Compound & Symmetry & System & Method & Density of states within about 0.4 eV of the Fermi energy [states/eV per atom] \\
\hline
CaYZn4 & Immm & neutral Y interstitial, 24-atom cell & GAM & 0.653 \\